Calculated properties

HSE06 ΔSCF on r²SCAN geometries run on monoclinic ZnGaInO₄ (P2/m, no. 10), gallium on the indium site, Ga and Zn ordered in rows, charge 0, on the In site with 6 O at 2.17 to 2.23 Å, atom: Ga with 6 O at 2.01 to 2.12 Å, part of the defect (remark: such values missed their lab check, which had only other elements) finished: Ga 2p core-level shift (CLS) referenced to the ideal bulk crystal = 0.03 eV